First-principles data

At the GFN1-xTB (tight binding) level, ordered Sn0.5Ge0.5 (I-4m2) (-1% biaxial strain parallel to (110)) shows a volume of 19.8 Å³/atom.
At the r2SCAN+rVV10 level, ordered Mg0.5Cd0.5GeO2 (P4mm) shows a volume of 13.2 Å³/atom.